DFT results

pristine Mo(110) slab, band of the W-F stretch of F bonded to W (one mode per cell) at the reacting site before the step WF5* → WF4* + F* (earlier: WF6 dissociates at its bond to F), 1.1 nm² supercell by r2SCAN+rVV10 (remark: not checked against measurements) -> infrared band strength per cell for out-of-plane polarisation 110 km/mol
AlH(CH3)2 adsorbed on Al/Co-terminated CoAl(110) precovered with 6.6 CO per nm², 0.91 nm² cell by rev-vdW-DF2 (remark: this method missed its lab check on clean surfaces; an adsorbed state may be short-lived; it may split as it lands) -> weakening of adsorption relative to the clean surface (positive if weaker) 0.59 eV
3-atom Pt nanocluster on W(110) with O occupying threefold hollows in a (2×1) superstructure at 50% of a monolayer, lowest-lying isomer found, unreacted with the support by DFT-PBEsol (remark: the same calculation in r2SCAN+rVV10 missed its lab check; rests on an intact structure that is metastable against reacting with the surface) -> binding energy per atom relative to isolated adatoms (positive = bound) 0.20 eV, detachment energy of one atom to an isolated adatom 0.44 eV, formation energy per atom with respect to bulk metal 0.19 eV
Ge(111), with one Cl on each top Ge atom, etch step F(g) → F (on the site's own Ge), with none of the surface's bonds parted (the first reaction of F• near the Ge-Ge back bond of (*Ge)3GeCl), 1.25 nm² cell by r2SCAN+rVV10 (remark: a state is metallic, and so sensitive to the k-mesh; the etchant has already bound at the start; the saddle may be that of another motion; so low a frequency is only rough) -> lower bound on the wavenumber of the unstable (imaginary) mode at the TS 114 cm-1
pristine (0001) facet of Co, ordered monolayer of the carboxylic acid C13H10O2 (R-COOH → RCOO* + ½ H2, R = biphenyl-4-yl) by rev-vdW-DF2 (remark: not checked against measurements; a small difference, which magnifies errors) -> differential reaction energy per molecule from 3.17 to 3.81 molecules/nm² (negative = favorable) -2.3 eV, differential reaction energy per molecule from 3.81 to 4.76 molecules/nm² (negative = favorable) -1.9 eV
amorphous Ga-Zn-O with Ga:Zn = 2:1, Ga atom (bonded to 5 O; to 4 O without the defect; 3.68 Å from the defect) at an O vacancy (charge +2; the missing O was bonded to 2 Ga and 1 Zn; nearest metals Ga at 1.9 Å, Ga at 2.1 Å, Zn at 2.5 Å, Ga at 3.4 Å and Ga at 3.5 Å) by DFT (r2SCAN) (remark: such values missed their lab check; a learned potential made the glass; the sign means little, as η is near 1) -> NQCC C_Q for Ga-71 17.0 MHz, quadrupolar asymmetry parameter η_Q 0.99
cubic Y2O3, pair made of an Y-site vacancy and a Hf atom occupying an Y lattice site, charge-state-specific ground-state geometry by DFT (r2SCAN) (remark: not checked against measurements) -> relaxation volume at charge -2, Fermi level at the top of the valence band 2.0 Å³, relaxation volume in charge state -2 with the Fermi level at the conduction band minimum -6.7 Å³, (dE_f/dε_∥)_min over orientations, (001) biaxial strain, tension positive, q = -2, E_F = E_VBM -50 meV/%, maximum dE_f/dε over defect orientations for biaxial tensile strain in the (001) plane, q = -2, E_F at the VBM 9 meV/%, lowest slope of formation energy vs. tensile strain among defect orientations, uniaxial stress along [110], charge -2, Fermi level at the valence band maximum -61 meV/%, max. dE_f/dε over orientations (uniaxial stress ∥ [110], tensile ε > 0, q = -2, E_F = E_VBM) 50 meV/%
single H atom bound to the Al/Rh-terminated RhAl(110) slab already bearing 13.8 F adatoms per nm², 1.01 nm² surface supercell by rev-vdW-DF2 (remark: the surface itself rearranges; an adsorbed state may be short-lived; the layer has a lower arrangement that the search missed; may include a further rebuilding of the surface; the layer is metastable) -> q_Bader(ads) -0.37 e, ΔWF on adsorption -0.05 eV, wavenumber of the stiffest harmonic adsorbate mode 1438 cm-1
reactant complex of the gas-phase protolysis Ti(NH2)CpCl2 + NH3 → Ti(NH2)2CpCl + HCl, singlet spin state by ωB97X-D3(BJ) -> entropy difference ΔS vs. free reactants (298 K, 1 bar) -150.0 J/(mol K), total Hirshfeld charge of the reactant 1 fragment -0.24 e
MeOH adsorbed on fluorinated α-Al2O3(1-102), with 8.2 terminal F and 8.2 bridging F per nm², coverage 0.82 per nm², intact by r2SCAN+rVV10 (remark: not checked against measurements; the surface is metastable, as it has a lower form; a bond of the surface opens) -> adsorption energy E_ads (negative = exothermic) -2.21 eV
pristine tantalum (110) substrate, C atom (in C2H5; bonded to 2 H and C, and to 3 Ta of the surface) of reacted GaEt3 (split into C2H5Ga (on Ta), C2H5 (on Ta), C2H4 (on Ta) and H (on Ta)), coverage = 0.81/nm2 by r2SCAN ΔSCF on r2SCAN+rVV10 geometries (remark: its lab check passed, but had no case like this; other products may be lower) -> C 1s core-level binding energy relative to E_F (calibrated against one experimental peak) 284.71 eV
ordered Ga0.5Al0.5Sb (space group P-4m2, tetragonal), Si at an interstitial site, alloy with ordered site occupancies by hybrid DFT (HSE06) (remark: a lower state may be missing; this method missed its lab check) -> most positive stable charge state 2 e
Zn substituting for Al at the coincidence interface of Al-terminated θ-CuAl2(001) with TiN(001), one solute atom per 0.72 nm², with TiN strained 0.3% and 0.3% to fit a 1:4 surface-cell match at 0° rotation by DFT-PBEsol (remark: the same calculation in r2SCAN missed its lab check; an idealized interface, with no sites tried inside the TiN) -> solute-induced change in the work of separation per solute atom in the Rice-Wang model, solute on the CuAl2 side after fracture (negative = embrittling) -0.26 eV
hexagonal GaN, pair made of a Zn atom occupying a Ga lattice site and a Li atom occupying a Ga lattice site, μ_tot(q = +1) = 2 μB, μ_tot(q = 0) = 1 μB by hybrid DFT (HSE06) (remark: such values missed their lab check) -> effective vibrational energy ħΩ of the charge +1 state along the +1/0 configuration coordinate 38 meV, structural relaxation energy of the q = 0 state from the atomic positions of the q = +1 state 1.02 eV, dimensionless Huang–Rhys coupling constant S for the defect relaxing in charge state 0 from its charge +1 geometry 22, effective vibrational energy ħΩ of the charge 0 state along the +1/0 configuration coordinate 43 meV, luminescence band width at 0 K for capture of an electron by the defect with charge +1 0.51 eV
ordered Hf0.5Zr0.5O2 (space group Pc, monoclinic), pair made of a Ta atom occupying a Hf lattice site and a N atom occupying an O lattice site, polar orthorhombic phase, Hf and Zr in alternate (001) planes, charge -1, spin 1/2, on the O site with 2 Hf and 2 Zr at a mean 2.19 Å, about C1 symmetry, nucleus: Ta with 1 N at 2.03 Å and 6 O at 2.06 to 2.35 Å, part of the defect and with the most spin by r2SCAN on HSE06 geometries (remark: transition-metal guests' couplings missed their lab check; the orbital term is left out, and may be large; the isotropic part lacks core polarization; in a test radical the isotropic part was over 25% off the all-electron value) -> axial component b of the ¹⁸¹Ta hyperfine tensor (A∥ = A_iso + 2b) -45.2 MHz
oxidative addition Mo(CH2CHCHCH2)2(g) + SiH4(g) → MoH(CH2CHCHCH2)2(SiH3)(g) by PW6B95-D3(BJ)//ωB97X-D3(BJ) (remark: the same calculation in ωB97M-V missed its lab check on transition metals' reaction enthalpies; the bond is only partly broken in the product) -> ΔH_r(T = 298 K) -150.3 kJ/mol
alpha-quartz GeO2 (space group P3_121, trigonal), pair made of H at an interstitial site and a F atom occupying an O lattice site, charge 0, atom: Ge with 1 H at 1.49 Å and 3 O at 1.76 to 1.79 Å, 1.5 Å from the defect by PBEsol ΔSCF on r2SCAN geometries (remark: such values missed their lab check) -> Ge 2p BE shift vs. pristine crystal -0.49 eV
polar orthorhombic HfO2 (space group Pca2_1, orthorhombic), pair made of a N atom occupying an O lattice site and a C atom occupying an O lattice site, charge +3, at a 3-fold site of O, C1 symmetry, atom: the defect's C, with 1 N, 1 O and 3 Hf as neighbours by DFT (r2SCAN) (remark: the structure may be metastable in r2SCAN) -> largest principal self-force constant with all other atoms frozen 64.6 eV/Å², second-largest eigenvalue of the single-atom Hessian (all other atoms frozen) 21.2 eV/Å², on-site force constant along the softest direction (all other atoms fixed) 7.95 eV/Å²
MoSi2 (space group I4/mmm), F migration by the interstitial mechanism by r2SCAN+rVV10 on rescaled r2SCAN geometries (remark: not checked against measurements) -> E_m (3D diffusion, without ZPE) 0.78 eV, ZPE-corrected 3D migration barrier (ZPE from r2SCAN) 0.77 eV
pristine platinum (111) substrate, surface Pt atom (bonded to 9 Pt, and to N and Hf of the adsorbate; 0.3 Å above the adsorbate-free surface's top heavy atom) beside the adsorbed product of the step Hf(NMe2)4 → Hf(NMe2)3* + NMe2*, coverage = 0.94/nm2 by r2SCAN on r2SCAN+rVV10 geometries (remark: the program warned about the relaxation's electronic state; the product may have lower forms) -> Pt Bader charge (ground state) 0.06 e, final-state Bader charge of Pt, including the core-hole charge 0.10 e
amorphous Ga-Zn-O with Ga:Zn = 1:1, Ga atom (bonded to 4 O; 3.91 Å from the defect) at an O vacancy holding one H (charge +1; as H on metal; the missing O was bonded to 2 Ga and 1 Zn; nearest metals Ga at 1.8 Å, Zn at 2.0 Å, Ga at 3.1 Å, Ga at 3.5 Å and Zn at 3.6 Å) by LAK on r2SCAN geometries (remark: such values missed their lab check; a learned potential made the glass) -> NQCC C_Q for Ga-71 24.6 MHz
amorphous oxide with a metal composition of In:Ga:Zn = 1:1:2, In atom (bonded to 6 O; 2.82 Å from the defect) at interstitial H (charge -1; as a hydroxyl; nearest metals Zn at 2.5 Å, Zn at 2.6 Å, Zn at 2.6 Å, Zn at 2.6 Å and In at 2.7 Å) by LAK on r2SCAN geometries (remark: such values missed their lab check, which had only other elements; a learned potential made the glass; it may ionize in a larger cell; metals trap two of the electrons, and in HSE06 such forms are almost never as stable as charge +1; includes a lasting rearrangement of the glass) -> quadrupole coupling constant C_Q of ¹¹⁵In -273 MHz
zinc-blende CdTe (space group F-43m), vacancy of Te next to interstitial H, in its lowest form at each charge by DFT (r2SCAN) (remark: not checked against measurements) -> lowest principal value of the force dipole tensor at defect charge q = +1, Fermi level at the top of the valence band (positive when it dilates the crystal) -4.3 eV, P_2 (principal elastic dipole components ordered P_1 ≤ P_2 ≤ P_3, positive = expansive), q = +1, E_F = E_VBM 1.3 eV, most positive principal value of the elastic dipole tensor for charge state +1, Fermi level pinned at the VBM (positive for an expansive defect) 1.9 eV
hydroxylated β-Ga2O3(010), with 5.8 terminal OH and 5.8 bridging OH per nm², reaction OH* + EtOH → OEt* + H2O (surface group's replacement), 1.37 nm² cell by transition-state theory on HSE06-D3(BJ)//r2SCAN+rVV10 (remark: not checked against measurements; the barrier may be largely the molecule's release from another site; the products lie above the transition state) -> log10 of the surface reaction rate constant in s⁻¹, starting from the adsorbed state, at 300 °C 7.8, log10 of the surface reaction rate constant in s⁻¹, starting from the adsorbed state, at 400 °C 8.5